Simulation summary

lead carbide (Pb7C) (Amm2, #38) was studied in MACE-MPA-0 (machine-learned potential) (remark: doubtful: it relaxed to a cell whose proportions differ from the given one's by over 8%), where its E_form equals 0.52 eV atom⁻¹. Within DFT (LDA), BaPbZr2O6 (Amm2) (remark: doubtful: it includes the strain energy of another functional's geometry) is found to have an E_form of -3.26 eV atom⁻¹. Within DFT-PBEsol, Ag2Ga2SeTe3 (Fmm2, #42) is found to have an E_form of -0.08 eV atom⁻¹. molybdenum iron boride (MoFeB2) (Pmc21, #26) was studied in DFT-PBEsol, where its E_form equals -0.43 eV atom⁻¹. Ga3As2Sb (I-4m2, #119) was studied in DFT-PBE, where its E_form equals -0.26 eV atom⁻¹. Within MACE-MPA-0 (machine-learned potential), manganese molybdenum silicide (MnMoSi2) (P21, #4) is found to have an E_form of -0.41 eV atom⁻¹. Pb2GeSe3 (P3m1, #156) (P3m1 order with 33% unlike pairs) was studied in DFT-PBEsol, where its E_form equals -0.42 eV atom⁻¹. Within SCAN, Pb3GeSn2 (Imm2, #44) is found to have an E_form of 0.11 eV atom⁻¹. Fe2CoPt2 (I4mm) was studied in revTPSS (remark: doubtful: it includes the strain energy of another functional's geometry), where its E_form equals -0.08 eV atom⁻¹. Within SCAN, InGaAlSb3 (Pmm2) (remark: doubtful: it includes the strain energy of another functional's geometry) is found to have an E_form of -0.17 eV atom⁻¹. neodymium iron gallium carbide (Nd2Fe14Ga3C2) (C2/m, #12) was studied in DFT-PBE, where its E_form equals -0.10 eV atom⁻¹. Within WC, Ba2Cu2CS (P-6m2, #187) (remark: doubtful: it includes the strain energy of another functional's geometry) is found to have an E_form of -0.18 eV atom⁻¹. Within DFT-PBE, lead germanide (PbGe7) (I-42m, #121) is found to have an E_form of 0.08 eV atom⁻¹. Hf2PtNiSi4 (Pm) was studied in DFT (LDA), where its E_form equals -0.60 eV atom⁻¹. Within PW91, LaBiAl2O6 (I-42m) (remark: doubtful: it includes the strain energy of another functional's geometry) is found to have an E_form of -2.69 eV atom⁻¹. hafnium indium carbide MAX phase (P63/mmc, #194) was studied in DFT-PBEsol, where its E_form equals -0.78 eV atom⁻¹. Within PBE+U, CaVGe2O7 (Ama2, #40) is found to have an E_form of -2.41 eV atom⁻¹. SnSiO4 (I41md, #109) was studied in DFT-PBE, where its E_form equals -2.00 eV atom⁻¹. titanium vanadium oxide (TiVO4) (Pmn21, #31) was studied in DFT-PBE, where its E_form equals -2.66 eV atom⁻¹. Within DFT-PBEsol, In3AlP3Sb (Pmm2, #25) is found to have an E_form of -0.20 eV atom⁻¹. Within PBE+D3(BJ), Bi2Ga2Al2O9 (Pbam) (remark: doubtful: it includes the strain energy of another functional's geometry) is found to have an E_form of -2.09 eV atom⁻¹. the Ru-Co-Al compound RuCoAl2 (I4/mmm, #139) was studied in MACE-MPA-0 (machine-learned potential), where its E_form equals -0.64 eV atom⁻¹. Within PET-OMAD-S (machine-learned potential), AlBN2 (R3m, #160) is found to have an E_form of -1.06 eV atom⁻¹. Within SevenNet-0 (machine-learned potential), lithium lanthanum magnesium phosphide (LiLaMgP2) (Pmmm, #47) (remark: doubtful: it relaxed to a cell whose proportions differ from the given one's by over 8%) is found to have an E_form of -0.89 eV atom⁻¹.